DFT results

F-decorated asymmetric Σ75 (3 -4 0)/(2 -11 10) GB (52.2°) in fcc Cu, lowest-energy configuration found, 4.17 solute atoms/nm²
functional: DFT (PBEsol)
remark: not checked against measurements; the solute changed the boundary's structure
per-solute average segregation energy vs. the ground-state site in bulk Cu, negative if bound: -1.43 eV

a-InGaZnO4, O atom (bonded to 2 In and 1 Ga; 2.49 Å from the defect) at interstitial H (charge -1; as H on metal; nearest metals Zn at 1.7 Å, Zn at 1.7 Å, Ga at 2.2 Å, In at 2.8 Å and In at 3.0 Å)
functional: HSE06 on r2SCAN geometries
remark: such values missed their lab check; a learned potential made the glass; usually not the lowest form at this charge
NQCC C_Q for ¹⁷O: 5.07 MHz